{"compound": "Sc3Ni2", "space_group": "No. 2", "method": "r2SCAN", "current spin polarisation (positive for majority spin) [%]": 0.00, "minimum directional plasma frequency [eV]": 1.61, "maximum directional plasma frequency ωp,max [eV]": 1.98, "ρλ [10⁻¹⁶ Ω m²]": 23.9, "minimum ρλ over the transport axes [10⁻¹⁶ Ω m²]": 19.2, "ρ0λ along the worst transport axis [10⁻¹⁶ Ω m²]": 29.0}
{"compound": "Cu2Al2Te3Se", "space_group": "No. 5", "system": "(101) face", "method": "r²SCAN+rVV10", "specific surface energy [J m-2]": 0.56}
{"compound": "Ba8Sr8HfTi15O48", "space_group": "No. 107", "system": "(112) face", "method": "r2SCAN", "specific surface energy [J m-2]": 1.46}
{"compound": "Cd3ZnTe4", "space_group": "I-42m", "system": "interstitial Cu", "method": "the study of a defect (r²SCAN, against HSE06's band edges)", "ΔHf of the defect at EF = E_VBM + Eg/2 in its most favorable growth limit [eV]": 1.01, "interstitial formation energy at mid-gap (elemental reference) [eV]": 1.01}
{"compound": "Ti3VN2", "space_group": "No. 63", "system": "v_N^{0} center, N-rich conditions", "method": "r2SCAN", "formation enthalpy [eV]": 3.99}
{"compound": "Ga2Si2O7", "space_group": "No. 14", "method": "r²SCAN+rVV10", "volumetric mass density [g/cm^3]": 4.29, "energy relative to competing phases [meV/atom]": 28, "cohesive energy [eV per atom]": 5.85}
{"compound": "Mn4Fe3Al", "space_group": "No. 47", "system": "(112) face", "method": "r2SCAN", "specific surface energy [J m-2]": 1.92}
{"compound": "DyCuOSe", "space_group": "No. 129", "system": "(102) face", "method": "r2SCAN", "specific surface energy [J m-2]": 0.70}
{"compound": "half-Heusler LiMgP", "space_group": "No. 216", "method": "r2SCAN", "modulus of rigidity [GPa]": 47, "elastic modulus (E) [GPa]": 110}
{"compound": "AuBe", "space_group": "No. 198", "method": "r2SCAN", "modulus of rigidity [GPa]": 47, "elastic modulus (E) [GPa]": 129}
{"compound": "Ti2V2Co", "space_group": "No. 139", "system": "(110) face", "method": "RPBE", "RPBE molecular adsorption energy of N2 [eV]": -2.53}
{"compound": "Ca2Si2As3P", "space_group": "No. 5", "method": "HSE06", "atomic volume [Å³ per atom]": 23.5}